Q: What does r²SCAN give for Sc<sub>5</sub>Au<sub>4</sub>In (space group No. 123)?
A: The E<sub>f</sub> is -0.81 eV per atom.